Computed values

compound	case	functional	remark	¹¹⁵In quadrupolar coupling constant C_Q [MHz]
a-InGaZnO4 (cooling rate 270 K/ps)	In atom (bonded to 6 O; 3.18 Å from the defect) at interstitial H (charge +1; as a hydroxyl; nearest metals Zn at 2.4 Å, In at 2.6 Å, Ga at 2.6 Å, In at 2.8 Å and In at 2.9 Å)	HSE06 on r2SCAN geometries	such values missed their lab check, which had only other elements; a learned potential made the glass	280